DFT results

formula & theory & cohesive energy [eV/atom] \\
\hline
defect chalcopyrite cadmium indium telluride & r2SCAN & 2.65 \\